Calculated properties

Calculations on Cu<sub>2</sub>Pb<sub>6</sub>BaS<sub>8</sub> (P4<sub>3</sub>32) with r²SCAN yield a mass density of 6.74 g cm⁻³, a signed distance to the hull of all other phases (positive above) of 50 meV per atom and a cohesive energy (E<sub>coh</sub>) of 3.70 eV/atom.
Calculations on SnIr<sub>2</sub>As<sub>4</sub>Te (Pnnm) with r²SCAN yield a mass density of 8.95 g cm⁻³, a signed distance to the hull of all other phases (positive above) of 126 meV per atom, a cohesive energy (E<sub>coh</sub>) of 4.26 eV/atom and a density of states at the Fermi energy of 0.00 per eV per atom.